First-principles data

Task: estimate the r2SCAN result for K$_{3}$SbO$_{4}$ [P2/c, No. 13].
Answer: bulk modulus B$_{0}$ 56 GPa